DFT results

Within r2SCAN, a neutral Co antisite on the Nb site (Co_Nb) (next to 12 Co and 4 Nb) in ordered Ta0.25Nb0.75Co2 [#156] (36-atom supercell) is found to have a density of states within about 0.4 eV of the Fermi level of 1.123 states/eV per atom, a spin polarisation near the Fermi level of -23.43 %, a net spin moment of the cell of 44.49 μB and a largest spin moment on one atom of 1.802 μB. Within MS-PBEl, a neutral Au vacancy in Pd5AuIn3 [P63/mcm] (36-atom cell) is found to have a density of states within about 0.4 eV of the Fermi level of 0.357 states/eV per atom.